Calculated properties

zinc-blende CdTe (F-43m), Re on Cd's site | DD-RSH-CAM (remark: spin-orbit coupling matters here, and is left out; less sure for a partly filled d or f shell) | (+1/0) thermodynamic transition level above the valence band edge 0.74 eV | donor ionization energy (+1/0) 1.22 eV
wurtzite GaN, (Li(Ga)–Mn(Ga)) defect complex, charge +1, spin 1/2, about Cs symmetry, nucleus: Mn with 4 N at 1.72 to 1.83 Å, part of the defect and with the most spin | PBEsol on HSE06 geometries (remark: the ground state is unsure; may not be the lowest state of this charge; may be spin-contaminated) | Voronoi spin population of the atom 1.741 electrons